First-principles data

Within DFT (r2SCAN), Os diffusing by the vacancy mechanism in niobium(III) nitride (NbN) [P-6m2, hexagonal] (substitutional on the N site, paired with V_N) is found to have a Bader charge on Os at the saddle point of -1.38 e, an Os magnetic moment at the saddle point of 0.04 Bohr magnetons, a V_rel (saddle point) of 19.0 Å3, a shortest Os-N interatomic distance at the saddle point of 2.29 Å and a shortest Os-Nb interatomic distance at the saddle point of 2.31 Å.